(011)-oriented K2O9Si4 surface (P-1, #2)
functional: r2SCAN
electron affinity (semilocal DFT): -0.59 eV
semilocal ionisation potential IP = E_vac − E_V: 4.54 eV

(110)-oriented CdGe2MgP4 surface (I-4, #82)
functional: r2SCAN
electron affinity (semilocal DFT): 3.75 eV
semilocal ionisation potential IP = E_vac − E_V: 5.51 eV